Calculated properties

Within LC-ωPBE-D3(BJ)/SMD//B3LYP-D4, the reaction of HF with Si(OH)₃–OSi(OH)₃ (model compound for SiO₂) that cleaves the Si–O linkage in aqueous solution (explicit solvation by 4 further H2O, 1 mol dm⁻³ etchant, by an associative mechanism) (remark: this method missed its lab check) is found to have a Gibbs energy of the product complex relative to the separated reactants (25 °C) of 9.8 kJ/mol. the wet-etch step in which aqueous OH⁻ breaks the V-O bond of the V₂O₅ cluster model VO(OH)₂-OVO(OH)₂ (extra explicit H2O: 3, etchant: 1 mol/L, reaction type: hydrolysis) was studied in ωB97M-V/SMD//B3LYP-D4 (remark: this method missed its lab check; includes the metal's uptake of water; the metal may hold too few waters; forms with a further bridge, which can be much lower, were left out), where its Gibbs energy of the product complex relative to the separated reactants (25 °C) equals -43.5 kJ/mol. the aqueous oxidation of the Si-P bond of SiH2(OH)-PH2 (a cluster model of phosphorus-doped silicon) by H2SO5 (3 further explicit waters, etchant at 1 mol/L, its parts already together, multistep oxidation) was studied in r²SCAN-D4/SMD//B3LYP-D4 (remark: this method missed its lab check), where its Gibbs energy of the product complex relative to the separated reactants (25 °C) equals -412.7 kJ/mol. Si–Ge bond cleavage in SiH₂(OH)-GeH₃ (SiGe cluster model) by OH⁻ and N(CH₃)₄⁺ in aqueous solution (3 extra explicit H2O, [preassociated etchant] = 1 M, associative mechanism) was studied in ωB97M-V/SMD//B3LYP-D4 (remark: this method missed its lab check), where its Gibbs energy of the product complex relative to the separated reactants (25 °C) equals -101.0 kJ/mol.